DFT results

MACE-MPA-0 (machine-learned potential) gives Ca2AlNbO6 (P2_1/c, No. 14) (remark: without LO-TO splitting) an ω_max(Γ) of 781 cm-1.
PET-OMAD-S+D3(BJ) (machine-learned potential) predicts that ScSbSe3 (R3m) (remark: without LO-TO splitting) has an ω_max(Γ) of 272 cm-1.